Sn2CSiO8 [C2] by DFT-PBE => computed band gap 2.43 eV